DFT results

r²SCAN run on UReB4 (space group Cmmm), no spin finished: D_calc = 12.71 g/cm^3, E_coh = 6.85 eV atom⁻¹, DOS at EF = 0.626 per eV per atom
r²SCAN+rVV10 run on CdTl4Te3 (space group Iba2, No. 45) finished: D_calc = 8.41 g/cm^3, E_coh = 2.64 eV atom⁻¹
r²SCAN run on Rb2Sr(SeO4)2 (space group R-3m) finished: D_calc = 4.29 g/cm^3, energy above the lowest-energy combination of other phases = -6 meV/atom, E_coh = 4.09 eV atom⁻¹
r²SCAN run on Au3Er3Sb4 (space group I-43d, No. 220) finished: D_calc = 11.03 g/cm^3, energy above the lowest-energy combination of other phases = -41 meV/atom
r²SCAN run on MnNiSbO6 (space group P42nm, No. 102) finished: D_calc = 6.08 g/cm^3, E_coh = 4.58 eV atom⁻¹, DOS at EF = 0.088 per eV per atom
GGA-PBE run on CuOs3Ta6 (space group R3m, No. 160) finished: D_calc = 17.43 g/cm^3, E_coh = 7.97 eV atom⁻¹, DOS at EF = 0.43 per eV per atom
r²SCAN run on NiLa3 (space group Pnma, No. 62) finished: D_calc = 6.48 g/cm^3, energy above the lowest-energy combination of other phases = 0 meV/atom, E_coh = 4.28 eV atom⁻¹, DOS at EF = 1.08 per eV per atom
r²SCAN+rVV10 run on KSn2I5 (space group I4/mcm) finished: D_calc = 5.01 g/cm^3, energy above the lowest-energy combination of other phases = 4 meV/atom, E_coh = 2.70 eV atom⁻¹